Simulation summary

Compound & Symmetry & Method & Result \\
\hline
pyrochlore Cd2Ru2O7 & - & r2SCAN meta-GGA & mean field temperature 193 K; Curie Weiss temperature -527 K; magnon bandwidth 119 meV; fastest magnon speed 37 km/s \\
ScIn7 & Fm-3m & r2SCAN meta-GGA & plasma frequency 6.57 eV; rms Fermi velocity 8.92 ×10⁵ m/s; resistivity times mean free path 11.1 ×10⁻¹⁶ Ω m² \\
CoFeV4O12 & P1 & r2SCAN+U shifted to the HSE06 gap & refractive index at 589 nm (at 30° from c) 2.14; refractive index at 589 nm (at 35° from a) 2.20; refractive index at 589 nm (at 38° from b) 2.33 \\
Cs2ZrBi2 & Ibam & r2SCAN+rVV10 shifted to the HSE06 gap & refractive index at long wavelengths 2.96; electronic permittivity 8.78; refractive index at 589 nm 3.01; birefringence at long wavelengths 1.172; birefringence at 589 nm 0.983; onset of direct absorption at 1 per μm 0.76 eV \\
Nb3BP & Cmcm & r2SCAN meta-GGA & unscreened plasma energy of free electrons 4.10 eV; least unscreened plasma energy over polarisations 3.87 eV; lowest plasmon 20.96 eV; sunlight absorbed by an opaque piece 43 %; daylight through a 10 nm film 21 %; width of hyperbolic range 0.00 eV \\
CsPbAsBr6 & P312 & r2SCAN+rVV10 & distance to the next valence band 0.07 eV \\
V3MnFe2 & P4/mmm & r2SCAN meta-GGA & magnetisation 0.28 T; spin polarisation at Fermi level 54 % \\
Y5V2O12 & C2/m & r2SCAN+U & mean spins with what they induce (V) 0.50 μB \\